Calculated properties

| Crystal | Symmetry | System | Method | Remark | Result |
|---|---|---|---|---|---|
| CdS | #186 | positive charge carriers (holes) | r²SCAN + SOC | - | (S²σ/τ)_max at T = 300 K 9.1 ×10¹⁰ W/(m K² s); (S²σ/τ)_max at T = 600 K 27 ×10¹⁰ W/(m K² s); (S²σ/τ)_max at T = 900 K 48 ×10¹⁰ W/(m K² s) |
| InN | F-43m | S on N's site, in equilibrium with the phases into which the crystal would decompose | r²SCAN with HSE06 band edges | further charges may be stable; Its formation energy is below zero at every Fermi level, so either the crystal takes up this defect in bulk, or a competing phase that would limit it isn't listed | E_form (E_F at midgap) -0.51 eV |